First-principles data

| crystal | space group | system | method | energy relative to the unstrained cell [meV/atom] | uniaxial stress, positive in tension [GPa] |
|---|---|---|---|---|---|
| In3Ru | P42/mnm, tetragonal | uniaxial [001] strain of +3% | DFT-PBE | 4.136 | 2.215 |